First-principles data

[r2SCAN-D4//ωB97X-D3(BJ)] gas-phase ion-pair formation e⁻ + TiEtCl2 → TiEtCl⁺ + Cl⁻ + e⁻ (remark: not checked against measurements): 0 K thermochemical threshold energy = 8.14 eV